DFT results

LAK ΔSCF on r²SCAN geometries run on glassy InGaZnO4, Ga atom (neighbours O at 1.79, 1.85 and 1.89 Å; H at 1.61 Å; nearest metal Ga at 2.99 Å; 1.61 Å from the defect) at an O vacancy holding one H (charge +1; as H on metal; the missing O was bonded to 1 In, 1 Ga and 2 Zn; nearest metals Ga at 1.9 Å, Zn at 2.3 Å, Zn at 2.4 Å, In at 2.5 Å and Zn at 3.2 Å) (remark: not checked against measurements; a learned potential made the glass; without the cell's charged background, about 0.2 eV higher per unit of positive charge) finished: Ga 2p core-level binding energy shift relative to the Ga average in the defect-free film = -0.10 eV